First-principles data

| Crystal | Symmetry | Case | Functional | Remark | Result | expt. |
|---|---|---|---|---|---|---|
| freestanding (010)-oriented monoclinic ZrO₂ (P21/c) thin film with a thickness of 6 cation layers | - | εxx = εyy = +1.5%, clean slab | HSE06 on r²SCAN+rVV10 geometries | not checked against measurements | γ_surf (mean of both faces, relative to the equally strained crystal) 1.4 J/m^2; energy with respect to strain-free monoclinic bulk (P21/c) 407.8 meV per cation; energy of the bulk counterpart under the same strain above the strain-free bulk P21/c phase 6.2 meV per cation; magnitude of the vacuum-level step across the film 0.00 eV | - |
| freestanding (101̄0)-oriented film of wurtzite GaN (P63mc, 6 cation layers thick) | - | no adsorbates | r²SCAN+rVV10 | not checked against measurements | γ_surf (mean of both faces) 2.1 J/m^2; E_rel (ref. bulk WZ, P63mc) 360.2 meV per cation; magnitude of the vacuum-level step across the film 0.00 eV | - |
| freestanding (1̄11)-oriented monoclinic Hf₀.₅Zr₀.₅O₂ (P21/c) thin film with a thickness of 3 cation layers | - | alternating Hf and Zr planes, 4 H₂O adsorbed per 44 Å² cell on each surface | PBEsol on r²SCAN+rVV10 geometries | the same calculation in r2SCAN+rVV10 missed its lab check | γ_surf (mean of both faces, relative to the crystal and free H2O at 0 K) -0.5 J/m^2; binding energy per adsorbed H₂O relative to the pristine film (negative for favorable binding) -1.126 eV | - |
| a free-standing (011) film of 8 cation layers cut from monoclinic (P21/c) HfO2 | - | at -1.5% biaxial strain, bare | PBEsol on r²SCAN+rVV10 geometries | not checked against measurements | γ_surf (mean of both faces, relative to the equally strained crystal) 1.7 J/m^2; energy with respect to strain-free monoclinic bulk (P21/c) 488.5 meV per cation; energy of the bulk counterpart under the same strain above the strain-free bulk P21/c phase 18.3 meV per cation; magnitude of the vacuum-level step across the film 0.00 eV | - |
| free-standing α-Al₂O₃(101̄0) slab (corundum, R3̄c) with 12 cation layers | - | indexing cell 4.8 Å × 4.8 Å × 13.0 Å, H₂O uptake of 3 per 62 Å² per side | PBEsol on r²SCAN+rVV10 geometries | the same calculation in r2SCAN+rVV10 missed its lab check | γ_surf (mean of both faces, relative to the crystal and free H2O at 0 K) 0.7 J/m^2; binding energy per adsorbed H₂O relative to the pristine film (negative for favorable binding) -2.000 eV | - |
| unsupported (112) thin film of I41/amd anatase TiO₂ with a thickness of 6 metal-atom layers | - | after adsorption of 1 HF per 29 Å² on each of the two surfaces | LDA on r²SCAN+rVV10 geometries | not checked against measurements | γ_surf (mean of both faces, relative to the crystal and free HF at 0 K) 0.1 J/m^2; binding energy per adsorbed HF relative to the pristine film (negative for favorable binding) -1.826 eV | - |
| Ti₅Si₃ | P6₃/mcm | (101̄0) slab, outer planes as cut: Si2/Ti2/Ti2/Ti2Si2 at depths of 0.0/0.4/0.9/2.5 Å | optB88-vdW//rev-vdW-DF2 | not checked against measurements | γ_surf 2.2 J/m^2 | - |
| Cu | Fm3̄m | (701) slab, unreconstructed (100) vicinal | LDA on rescaled PBEsol geometries | not checked against measurements | γ_surf 2.1 J/m^2 | Cu (Fm-3m): mean surface energy = 1.67 J/m² (near melting point) |
| HfSi | Pnma | (101) slab, outer planes as cut: Hf/Hf/HfSi/Si at depths of 0.0/0.4/1.5/1.9 Å, axes: 6.9 × 3.8 × 5.2 Å | RPBE//rev-vdW-DF2 | not checked against measurements | γ_surf (at mid-range chemical potentials) 2.5 J/m^2 | - |
| IrSi | Pnma | (111) slab, outer planes as cut: Si/Ir/Si2/Ir at depths of 0.0/0.2/0.3/0.5 Å, axes: 5.6 × 3.3 × 6.3 Å | optB88-vdW//rev-vdW-DF2 | not checked against measurements | γ_surf (at mid-range chemical potentials) 1.7 J/m^2 | - |
| ZrSi₂ | Cmcm | (001) slab, axes: 3.7 × 14.8 × 3.7 Å | r²SCAN+rVV10//rev-vdW-DF2 | not checked against measurements | γ_surf 1.8 J/m^2 | - |
| a free-standing (110) film of 11 cation layers cut from zinc blende (F-43m) ZnO | - | indexed on a 4.5 × 4.5 × 4.5 Å cell, bare | PBEsol on r²SCAN+rVV10 geometries | not checked against measurements | γ_surf (mean of both faces) 1.0 J/m^2; E_rel (ref. bulk WZ, P63mc) 185.6 meV per cation; energy of the crystal that it was cut from relative to the bulk wurtzite (P63mc) phase 13.9 meV per cation; magnitude of the vacuum-level step across the film 0.00 eV | - |
| Rh₂Si | Pnma | (110) slab, outer planes as cut: Rh/Si/Si/Rh at depths of 0.0/0.2/0.4/0.6 Å, axes: 5.5 × 3.9 × 7.4 Å | optB88-vdW//rev-vdW-DF2 | not checked against measurements | γ_surf (at mid-range chemical potentials) 2.2 J/m^2 | - |
| RhSi | Pnma | (001) surface, outer planes as cut: Rh/Si/Si/Rh at depths of 0.0/0.9/1.7/2.6 Å, axes: 5.6 × 3.1 × 6.4 Å | r²SCAN+rVV10//rev-vdW-DF2 | not checked against measurements | γ_surf 3.0 J/m^2 | - |
| CoSi | P2₁3 | (301) slab, outer planes as cut: Co/Co/Co/Si at depths of 0.0/0.1/0.3/0.6 Å | rev-vdW-DF2 | not checked against measurements | γ_surf (at mid-range chemical potentials) 2.9 J/m^2; γ_surf (Si-poor limit) 2.8 J/m^2; γ_surf (Si-rich limit) 3.0 J/m^2 | - |
| free-standing rock-salt (Fm-3m) AlN(100) slab with 5 cation layers | - | no adsorbates | PBEsol on r²SCAN+rVV10 geometries | not checked against measurements | γ_surf (mean of both faces) 1.5 J/m^2; E_rel (ref. bulk WZ, P63mc) 513.8 meV per cation; energy of the crystal that it was cut from relative to the bulk wurtzite (P63mc) phase 207.2 meV per cation; magnitude of the vacuum-level step across the film 0.00 eV | - |
| Al3Ti | I4/mmm | (101) surface, outer planes as cut: Al/Al/Ti/Al at depths of 0.0/0.9/1.8/2.6 Å, axes: 3.8 × 3.8 × 8.6 Å | RPBE//rev-vdW-DF2 | not checked against measurements | γ_surf (at mid-range chemical potentials) 1.5 J/m^2 | - |
| unsupported ultrathin film of rutile-phase SnO₂ (P42/mnm) consisting of 8 cation planes parallel to (100) | - | no adsorbates | one-shot HSE06 on r²SCAN+rVV10 orbitals and geometries | not checked against measurements | γ_surf (mean of both faces) 1.3 J/m^2; excess energy over the rutile-type (P42/mnm) bulk crystal 318.1 meV per cation | - |
| Mo3Si | Pm-3n | (111) surface, outer planes as cut: Si/Mo3/Si/Mo3 at depths of 0.0/0.7/1.4/2.1 Å | r²SCAN+rVV10//rev-vdW-DF2 | not checked against measurements | γ_surf (at mid-range chemical potentials) 3.2 J/m^2 | - |